{"compound": "Ga2HfN5NaSi", "space_group": "#6", "method": "r2SCAN", "volume per atom [Å³/atom]": 12}
{"compound": "Ruddlesden-Popper Ba2O4Zr", "system": "substitutional lanthanum on the barium site", "method": "r²SCAN, against HSE06's band edges", "remark": "with a trapped carrier that spread in a larger cell", "depth of the impurity donor level below the bottom of the conduction band [eV]": 0.02, "deepest defect level measured from the nearest band edge [eV]": 0.02}
{"compound": "ZrOs2", "space_group": "P63/mmc", "method": "r2SCAN", "density [g cm⁻³]": 15.60, "energy of cohesion [eV/atom]": 7.74, "electronic DOS g(E_F) [per eV per atom]": 0.802}
{"compound": "Fe9Ni2Ga", "space_group": "P-3m1", "method": "r2SCAN", "volume per atom [Å³/atom]": 12}